Calculated properties

Compound & Symmetry & Case & Functional & Remark & Result \\
\hline
CoPtSi2 & No. 26 & - & vdW-DF-cx & - & density of states within about 0.2 eV of the Fermi level 0.245 states/eV per atom \\
MoRu3Co2 & No. 187 & - & HSE & - & density of states within about 0.2 eV of the Fermi level 0.598 states/eV per atom; spin polarisation near the Fermi level -23.78 %; largest spin moment on one atom 2.373 μB \\
Hf3ZrCN3 & Pm-3m & - & SG4 & - & density of states within about 0.2 eV of the Fermi level 0.270 states/eV per atom \\
LaScS2 & No. 123 & - & HSE & - & density of states within about 0.2 eV of the Fermi level 0.525 states/eV per atom; mean Fermi velocity 6.901 10⁵ m/s; shear modulus (Hill average) 39.66 GPa; Young's modulus (Hill average) 104.0 GPa; elastic constant C11 142.8 GPa; elastic constant C12 102.1 GPa \\
BaVNiP2 & No. 119 & -0.8% biaxial strain in the (110) plane & GGA-PBEsol & - & density of states within about 0.2 eV of the Fermi level 0.453 states/eV per atom; spin polarisation near the Fermi level 48.18 %; largest spin moment on one atom 0.853 μB; energy relative to the unstrained cell 1.261 meV/atom; mean in-plane stress, positive in tension -1.378 GPa \\
TaNbTi2C2 & No. 156 & on the lattice of TaNbMo2C2 & LDA+SOC & - & density of states within about 0.2 eV of the Fermi level 0.947 states/eV per atom \\
Ti3Te2 & No. 139 & on the lattice of Hf3Te2 & HSE06+D3(BJ) & - & density of states within about 0.2 eV of the Fermi level 0.578 states/eV per atom \\
TiCoAl & No. 107 & -1.5% uniaxial strain along [001] & HISS & - & density of states within about 0.2 eV of the Fermi level 0.533 states/eV per atom; mean Fermi velocity 3.250 10⁵ m/s \\
HfWAu8 & No. 65 & - & HSE & - & density of states within about 0.2 eV of the Fermi level 0.372 states/eV per atom \\
YZr3N4 & No. 221 & - & OFR2 & - & density of states within about 0.2 eV of the Fermi level 0.287 states/eV per atom \\
Pd4CuIn3 & No. 123 & on the lattice of Pd4CuAl3 & r²SCAN & - & density of states within about 0.2 eV of the Fermi level 0.288 states/eV per atom \\
NbCu & P4/mmm & on the lattice of NbPt & AM05 & - & density of states within about 0.2 eV of the Fermi level 0.966 states/eV per atom; mean Fermi velocity 4.850 10⁵ m/s; Drude plasma energy (mean over directions) 7.113 eV; Drude plasma energy (in the basal plane) 7.865 eV; Drude plasma energy (along c) 5.296 eV; resistivity times mean free path, ρλ (mean over directions) 5.951 10⁻¹⁶ Ω m² \\
ScCo3Al2 & P4/mmm & - & mBEEF & - & density of states within about 0.2 eV of the Fermi level 0.391 states/eV per atom \\
WSi & P213 & - & LAK & - & density of states within about 0.2 eV of the Fermi level 0.526 states/eV per atom \\
Ce2Ru2Zn & No. 71 & on the lattice of La2Ru2Zn & GGA-PBEsol & - & density of states within about 0.2 eV of the Fermi level 1.801 states/eV per atom \\
YCo2NiB & No. 123 & on the lattice of YRh2NiB & GGA-PBEsol & - & density of states within about 0.2 eV of the Fermi level 0.274 states/eV per atom; largest spin moment on one atom 0.000 μB \\
TaMo5 & No. 10 & -1% uniaxial strain along [100] & r²SCAN & - & density of states within about 0.2 eV of the Fermi level 0.472 states/eV per atom; energy relative to the unstrained cell 1.384 meV/atom; uniaxial stress, positive in tension -2.883 GPa \\
AgHg2GaO4 & No. 121 & - & r²SCAN & - & density of states within about 0.2 eV of the Fermi level 0.288 states/eV per atom \\
CaLaPdZn2 & No. 44 & - & MGGAC & - & density of states within about 0.2 eV of the Fermi level 0.682 states/eV per atom \\
Pd3Si2 & R-3m & +2.4% biaxial strain in the (0001) plane & MS2 & - & density of states within about 0.2 eV of the Fermi level 0.495 states/eV per atom \\
Au5Cu & No. 189 & on the lattice of Au5Ag & HSE & - & density of states within about 0.2 eV of the Fermi level 0.250 states/eV per atom \\
Ge3Pb5 & No. 215 & - & LDA & - & density of states within about 0.2 eV of the Fermi level 0.201 states/eV per atom \\
BaAg2Sn2 & No. 139 & -0.75% biaxial strain in the (100) plane & TM & - & density of states within about 0.2 eV of the Fermi level 0.363 states/eV per atom; energy relative to the unstrained cell 1.364 meV/atom; mean in-plane stress, positive in tension -1.017 GPa \\
Sc4RhIn & No. 123 & - & HSE & - & density of states within about 0.2 eV of the Fermi level 0.392 states/eV per atom; spin polarisation near the Fermi level 14.71 %; largest spin moment on one atom 0.589 μB \\
Rh3Ag2Sb & P-3m1 & - & HSE & - & density of states within about 0.2 eV of the Fermi level 0.541 states/eV per atom; shear modulus (Hill average) 40.53 GPa; Young's modulus (Hill average) 113.0 GPa; elastic constant C11 273.1 GPa; elastic constant C12 149.4 GPa; elastic constant C13 109.8 GPa \\
Ta2AuAl & I4/mmm & - & GGA-PBEsol & - & density of states within about 0.2 eV of the Fermi level 0.616 states/eV per atom; mean Fermi velocity 4.375 10⁵ m/s; shear modulus (Hill average) 54.04 GPa; Young's modulus (Hill average) 148.2 GPa; elastic constant C11 224.9 GPa; elastic constant C12 215.2 GPa \\
WAg2Cu & P4/mmm & - & r²SCAN & doubtful & density of states within about 0.2 eV of the Fermi level 0.558 states/eV per atom; mean Fermi velocity 4.487 10⁵ m/s; Drude plasma energy (mean over directions) 5.837 eV; Drude plasma energy (in the basal plane) 6.451 eV \\
ZrMo2B2 & No. 139 & on the lattice of ZrV2B2 & GGA-PBEsol & - & density of states within about 0.2 eV of the Fermi level 0.289 states/eV per atom; Drude plasma energy (mean over directions) 6.547 eV; Drude plasma energy (in the basal plane) 6.719 eV; Drude plasma energy (along c) 6.187 eV; resistivity times mean free path, ρλ (mean over directions) 9.622 10⁻¹⁶ Ω m²; resistivity times mean free path, ρλ (in the basal plane) 9.431 10⁻¹⁶ Ω m² \\
TaW3 & P2/m & - & GGA-PBEsol & - & density of states within about 0.2 eV of the Fermi level 0.342 states/eV per atom; mean Fermi velocity 7.877 10⁵ m/s; shear modulus (Hill average) 133.5 GPa; Young's modulus (Hill average) 348.0 GPa; Drude plasma energy (mean over directions) 6.701 eV; resistivity times mean free path, ρλ (mean over directions) 10.22 10⁻¹⁶ Ω m² \\
RuCu & No. 38 & - & optB86b-vdW & - & density of states within about 0.2 eV of the Fermi level 0.967 states/eV per atom \\
YNi2Ga & No. 194 & - & r²SCAN & - & density of states within about 0.2 eV of the Fermi level 0.563 states/eV per atom \\
MgY3N & Pm-3m & +1.5% biaxial strain in the (001) plane & GGA-PBEsol & doubtful: the average over energy may be far from the value at the Fermi level itself, and can even change the other way & density of states within about 0.2 eV of the Fermi level 1.050 states/eV per atom \\